First-principles data

Task: estimate the DD-RSH-CAM result for NbFeP in F-43m.
Answer: calculated Eg 1.08 eV

Task: estimate the mBEEF result for Ca4TaNbN6 in C2 (remark: doubtful: this method may have relaxed the cell to another structure than the given one).
Answer: calculated Eg 1.78 eV

Task: estimate the HISS result for CdHgS2 in P3m1, no. 156.
Answer: calculated Eg 1.55 eV

Task: estimate the HISS result for Gd3ScO in Pm-3m (+2.4% biaxial strain in the (001) plane, other dimensions held) (remark: not the ground state).
Answer: calculated Eg 0.00 eV

Task: estimate the DFT-r2SCAN result for NaCuHgSnSe4 in I-4, no. 82.
Answer: calculated Eg 0.24 eV

Task: estimate the DFT-HSE06 result for Mg5Ti3 in I4/mmm.
Answer: calculated Eg 0.00 eV

Q: What does N12-SX give for zinc-blende ZnSe in F-43m (at 1 GPa)?
A: The calculated Eg is 2.55 eV.
Measurements on ZnSe (zincblende, F-43m) at ambient pressure find a band gap of 2.82 eV (direct).

Q: What does DFT-r2SCAN give for Ti6O in P-31m, no. 162 (-1% biaxial strain parallel to (11-20))?
A: The calculated Eg is 0.00 eV.